Simulation summary

Calculations on BaPt5 (P6/mmm) with PET-OMAD-S (machine-learned potential) yield a mean atomic volume of 19 Å3/atom.